According to PBEsol, a BaAg$_{2}$VS$_{4}$(010) slab (space group No. 23) (7.0 Å slab) has a surface energy of 0.24 J/m2.